Within r2SCAN, a neutral Si vacancy (site 2 of 4) in Ti3IrSi4 in Pm (32-atom cell, from the pure elements) is found to have a defect formation energy of 1.15 eV.
A (11-20) slab of wurtzite mercury selenide (6.5 Å film) was studied in HSE06, where its electron affinity equals 4.22 eV.